According to DFT-HSE06, interstitial H near the interfaces of Hf0.5Zr0.5O2 over SiO2 on Si(001) (1.4 Å into the amorphous Hf0.5Zr0.5O2 from interface 3, the second interface of SiO2 with Hf0.5Zr0.5O2, bonded to 1 O at charge +1, bonded to 1 Hf + 1 Zr at charge -1) (remark: one site in one model; not converged with the cell's size; this method missed its lab check) has a thermodynamic charge-state transition energy (+1/-1) from the top of the silicon valence band of 0.46 eV, a separation of the Si conduction-band bottom from the +1/-1 charge-state transition level, E_CBM − ε of 0.67 eV, a +1/-1 trap level above the valence band edge of amorphous Hf0.5Zr0.5O2 of 3.72 eV, a separation between the amorphous Hf0.5Zr0.5O2 conduction-band edge and the +1/-1 trap level, E_C − E_t of 1.58 eV, a +1/-1 trap level above the valence band edge of amorphous SiO2 of 4.32 eV and a separation between the amorphous SiO2 conduction-band edge and the +1/-1 trap level, E_C − E_t of 3.16 eV.
At the ωB97M-V/SMD//B3LYP-D4 with no outer waters level, [BaCl(OH)(H2O)7] (solvent: water) (distorted tricapped trigonal prismatic, singlet) shows a HOMO energy of -9.785 eV, an E_LUMO (possibly a diffuse state) of 0.340 eV, a gas-to-solution transfer energy (continuum solvent model) of -167.7 kJ/mol and an electric dipole moment of 14.73 D.
At the rev-vdW-DF2 level, CH3N(CH3)CH2CN(CH3)CH3 adsorbed on NiAl(110) exposing both Al and Ni atoms shows a shortest interfacial N–Al bond, adsorbate N to surface Al of 2.10 Å, a shortest interfacial C–Ni bond, adsorbate C to surface Ni of 1.97 Å, a shortest interfacial C–Al bond, adsorbate C to surface Al of 2.06 Å, a maximum C-N bond length within the adsorbate of 1.53 Å and a C-C bond length of the adsorbed species of 1.53 Å.
At the transition-state theory on r2SCAN+rVV10 level, the reaction CH3* + H* → CH2* + H2(g) (elimination from an adsorbed fragment; the group's H leaves with the other site's H) at two neighbouring top atoms (Ga-CH3 and Ga-H) on GaN(0001) with co-adsorbed H on surrounding sites (0.75 ML H coverage, 1.05 nm² surface cell) (remark: not checked against measurements) shows a base-10 logarithm of the barrier-crossing rate constant in s⁻¹ at 700 °C of -0.1, a base-10 logarithm of the barrier-crossing rate constant in s⁻¹ at 900 °C of 2.0 and a base-10 logarithm of the barrier-crossing rate constant in s⁻¹ at 1100 °C of 3.4.
At the DFT (LDA) level, antipolar orthorhombic (Pbca) ZrO2 co-doped with 3.12 cat.% Ca and 6.25 cat.% Ta (stress-free, Zr29Ta2CaO64 SQS supercell, one configuration) (remark: not checked against measurements) shows a smallest pseudocubic lattice constant of 4.982 Å, an intermediate pseudocubic lattice constant of 5.030 Å and a longest cell edge in the pseudocubic setting of 5.207 Å.
At the r2SCAN+rVV10//rev-vdW-DF2 level, adsorbed IrI3 on Ir(111) (remark: the same calculation in rev-vdW-DF2 missed its lab check on binding energies) shows a Gibbs free energy change on adsorption (harmonic) at 200 °C and 10 Pa of -5.13 eV, a Gibbs free energy change on adsorption (harmonic) at 300 °C and 10 Pa of -4.83 eV and a Gibbs free energy change on adsorption (harmonic) at 400 °C and 10 Pa of -4.53 eV.
According to r2SCAN+rVV10, a slab model of the monoclinic HfO2 (111) surface (P21/c, free-standing, 5 cation layers) (H2O adsorbed on both faces, 1 per 49 Å² on each) (remark: not checked against measurements) has a mean effective coordination number CN_eff for cation plane 1 from the top surface and its counterpart from the bottom surface of 5.9, a mean effective coordination number CN_eff for cation plane 2 from the top surface and its counterpart from the bottom surface of 6.6 and a mean effective coordination number CN_eff for cation plane 3 from the top surface and its counterpart from the bottom surface of 6.8.
According to binary-encounter-Bethe (BEB) theory on Hartree-Fock orbitals with an ωB97M-V threshold, gaseous GaMe2(CH2tBu) (name: dimethyl(neopentyl)gallium) (remark: not checked against measurements) has a total ionisation cross section σ_ion for 70 eV electrons of 22.2 Å², a total ionisation cross section σ_ion for 100 eV electrons of 21.7 Å², a total ionisation cross section σ_ion for 200 eV electrons of 17.3 Å², a total ionisation cross section σ_ion for 500 eV electrons of 10.3 Å² and a total ionisation cross section σ_ion for 1000 eV electrons of 6.29 Å².
At the PBEsol ΔSCF on r2SCAN geometries level, As at the Ga position in monoclinic gallium oxide (charge +2, on the Ga site with 4 O at 1.84 to 1.87 Å, atom: Ga with 4 O at 1.82 to 1.93 Å, 3.1 Å from the defect) (remark: such values missed their lab check, which had only other elements) shows a Ga 2p BE shift referenced to the same crystallographic site in the pristine host of 0.97 eV and a Ga 2p BE shift referenced to the mean over Ga sites in the pristine host of 1.04 eV.
At the DFT-HSE06 level, Mo-substitutional W in freestanding ML 2H-MoS2 (remark: a lower bound, as the guest's own compounds aren't counted; not checked against measurements) shows a formation energy of the neutral defect under Mo-rich conditions, with μ_W referenced to bcc W of 0.16 eV and a formation energy of the neutral defect under S-rich conditions, with μ_W referenced to bcc W of -2.76 eV.
At the HISS level, missing O atom near the interface of amorphous HfO2 with amorphous InGaZn4O7 (a-InGaZn4O7 side, 2.7 Å from interface 1, local coordination 1 Ga + 3 Zn, Fermi level at the valence band maximum of a-InGaZn4O7, O2 molecule reference) (remark: one site in one model; not checked against measurements) shows a formation energy (q = +1) of 1.62 eV and a formation energy (q = 0) of 4.38 eV.
At the DFT-HSE06 level, Te on S's site in free-standing monolayer 1T-HfS2 (remark: a lower bound, as the guest's own compounds aren't counted; not checked against measurements) shows an E^f[D^0] at the Hf-rich limit, with solid Te as the Te reservoir of -1.45 eV and an E^f[D^0] at the S-rich limit, with solid Te as the Te reservoir of 1.21 eV.